According to HSE, interstitial Ga (Gaᵢ) in zinc blende gallium(III) phosphide (μ_tot(q = 0) = 1 μB, μ_tot(q = -1) = 0 μB) (remark: one charge is never the lowest (negative U); such barriers missed their lab check, and real ones can be far lower) has an E_b (Marcus), electron capture, q = 0 of 0.13 eV.

At the r²SCAN level, the 14 O atoms (those within 4 Å of the defect) at an O vacancy holding one H (charge -1; as H on metal; the missing O was bonded to 1 In and 3 Zn; nearest metals Zn at 1.9 Å, Zn at 2.0 Å, Zn at 2.1 Å, In at 2.6 Å and Zn at 3.1 Å) in non-crystalline In-Zn oxide of metal composition In:Zn = 1:5 (remark: not checked against measurements; a learned potential made the glass; metals trap two of the electrons, and in HSE06 such forms are almost never as stable as charge +1; without the cell's charged background, about 0.2 eV higher per unit of positive charge) shows a mean O 1s binding energy shift in the initial-state approximation, relative to the same atoms without the defect of 0.06 eV.

According to HISS, a Li–Sn defect pair (LiZn–SnIn) in monoclinic indium gallium zinc oxide [P2/m, #10] (ordered cation arrangement, at the In site with 6 O nearest neighbours, mean distance 2.19 Å, net magnetization 1 μB in charge state +1 and 0 μB in charge state 0, metastable structure in charge state +1) (remark: the pair isn't bound at some charges; such barriers missed their lab check, and real ones can be far lower) has a classical electron-capture energy barrier from the crossing of the configuration-coordinate curves, initial charge +1 of 0.63 eV.

At the G0W0@ωB97X-D3(BJ)//ωB97X-D3(BJ) level, gaseous ZnEt(NHMe) (name: ethyl(methylamido)zinc) (remark: not checked against measurements) shows a binding energy of occupied level 14 counted down from the HOMO, degenerate levels counted once of 23.7 eV and a binding energy of occupied level 15 counted down from the HOMO, degenerate levels counted once of 26.2 eV.

According to r²SCAN, an O atom (bonded to 1 Ga and 3 Zn at 1.82 to 2.13 Å) in non-crystalline Ga-Zn oxide of metal composition Ga:Zn = 1:5 (no defects, quench #3) (remark: such values missed their lab check; a learned potential made the glass) has a NQCC C_Q for ¹⁷O of -1.72 MHz and a quadrupolar asymmetry parameter η_Q of 0.60.

According to HSE, Mg on Hf's site next to Ta on Hf's site in HfO2 [Pca21] (charge 0, spin 1/2, about C1 symmetry, nucleus: O with 2 Hf at 1.99 to 2.08 Å and 1 Mg at 2.14 Å, 2.66 Å from the atom with the most spin) (remark: this charge is never the stable one; the electron may be partly the host's own) has an a_iso(¹⁷O) of -6.42 MHz, an anisotropic part b of the ¹⁷O hyperfine interaction (A∥ = a_iso + 2b) of -6.44 MHz, a C_Q(¹⁷O) of -1.16 MHz, an electric field gradient asymmetry parameter of 0.52, an integrated spin magnetization in the atom's Voronoi volume of 0.035 electrons and a local s-channel spin population (PAW-sphere projection) of 0.001 electrons.

At the r²SCAN+rVV10 level, an α-In₂Se₃-type single layer of AlInSe₂Te whose five atomic planes run Se, Al, Te, In, Se from the bottom up (polarization-flipped form with the fourfold metal on top, at the lattice of the polar form with the fourfold metal at the bottom) (remark: not checked against measurements) shows a valence band edge relative to the vacuum level above the top surface (at 0.13 of the distance from Γ to M) of -4.902 eV and an E_CBM(Γ) − E_vac (top side) of -4.006 eV.

According to r²SCAN+rVV10 on rescaled rev-vdW-DF2 geometries, outdiffusion of fluorine at the RuAl(100) surface with Al termination (adsorbate density 9.8 F nm⁻² (7/cell), subsurface-to-surface path of the weakest-bound atom between its lowest-energy sites, initial depth up to 2.15 Å, remaining adsorbates on the surface) (remark: not checked against measurements; the saddle leads to a state with another adatom moved; not the effective barrier, as the route passes a lower minimum that would trap the atom) has an energy of the saddle point relative to the starting site, without zero-point energy of 0.07 eV.

According to HSE06 on r²SCAN geometries, an In atom (bonded to 6 O at 2.03 to 2.29 Å) in non-crystalline In-Ga oxide of metal composition In:Ga = 1:1 (no defects, quench #8) (remark: such values missed their lab check, which had only other elements; a learned potential made the glass) has a ¹¹⁵In quadrupolar coupling constant C_Q of -239 MHz.

According to PBEsol ΔSCF on HSE06 geometries, an N atom (bonded to 2 Si at 1.73 to 1.74 Å and 1 Ga at 1.88 Å; 2.9 Å from the defect's centre; 1.1 Å into the amorphous Si3N4 from the interface at the Ga face (0001) of GaN) at an N dangling bond (backed by two Si and one Ga) (charge -1; 1.3 Å into the amorphous Si3N4 from the interface at the Ga face (0001) of GaN) in a stack of slab of GaN with Si₃N₄-covered polar faces (remark: atoms' shifts narrowly missed their lab check; one small model of the interface; includes this model's interface dipole) has a N 1s core-level shift relative to the mean binding energy inside defect-free GaN of -1.00 eV, a N 1s initial-state shift with respect to the average binding energy in the interior of the GaN without the defect of -1.53 eV and a N 1s core-level shift due to final-state screening, measured from the interior average of the GaN with the defect absent of 0.53 eV.

At the r²SCAN+rVV10 level, a surface N atom (bonded to H and Si, and to C of the adsorbate; level with the adsorbate-free surface's top heavy atom) beside reacted CF2 (turned into CHF2 (with H from the slab, on N)) on (NH₂ + H)/Si(100)-(2×1) (one pair per dimer, all NH₂ on one side of the row) (surface coverage 0.85 nm⁻²) (remark: other products may be lower) shows a bond distance R(N–H) of 1.01 Å, a bond distance R(N–Si) of 1.76 Å and a r(N_surf–C_ads) of 1.38 Å.

According to LDA, TiO₂ (anatase, 16 f.u.) with Ti partially replaced by 2 Sc and 1 W (lowest-energy config. found, stress σ = 0) (remark: the same calculation in r2SCAN+rVV10 missed its lab check; the rutile cell can't hold a distortion that may lower it; these methods wrongly put other TiO2 phases below rutile) has a ΔE vs. rutile of -22.6 meV per formula unit.

According to RPBE, Pd2Al3 [P-3m1] (D513 structure, in tension along [2-1-10], other stresses relaxed) (remark: the same calculation in r2SCAN missed its lab check; in r2SCAN an instability sets in before the peak) has an ideal tensile strength σ_ideal at the first Cauchy stress maximum of 17.3 GPa.

According to RPBE//rev-vdW-DF2, the reaction HI* → H* + I* on Rh(111) precovered with 1.9 acac per nm² (1.57 nm² cell, acac: acetylacetonate) (remark: not checked against measurements) has a Δ_rE for separately adsorbed species of -1.80 eV.

According to r²SCAN, a Zn atom (bonded to 4 O; to 5 O without the defect; 2.99 Å from the defect) at an O vacancy holding one H (charge +1; as H on metal; the missing O was bonded to 2 In and 2 Zn; nearest metals Zn at 2.0 Å, In at 2.3 Å, In at 2.3 Å, Zn at 3.0 Å and Zn at 3.1 Å) in amorphous In-Ga-Zn oxide (In:Ga:Zn = 2:1:3) (remark: not checked against measurements; a learned potential made the glass; without the cell's charged background, about 0.2 eV higher per unit of positive charge; with the core hole its sign may differ) has a Zn 1s binding energy shift in the initial-state approximation, relative to the Zn mean in the pristine film of 0.46 eV and an initial-state Zn 1s core-level binding energy shift relative to the same atom in the defect-free structure of 0.45 eV.

According to G0W0@ωB97X-D3(BJ)//ωB97X-D3(BJ), gaseous OsCl4 (name: osmium tetrachloride) (remark: not checked against measurements; a ground state's spin is unsure) has a binding energy of occupied level 7 counted down from the HOMO, degenerate levels counted once of 12.1 eV, a binding energy of occupied level 8 counted down from the HOMO, degenerate levels counted once of 12.4 eV, a binding energy of occupied level 9 counted down from the HOMO, degenerate levels counted once of 13.0 eV, a binding energy of occupied level 10 counted down from the HOMO, degenerate levels counted once of 13.4 eV, a binding energy of occupied level 11 counted down from the HOMO, degenerate levels counted once of 13.5 eV and a binding energy of occupied level 12 counted down from the HOMO, degenerate levels counted once of 13.7 eV.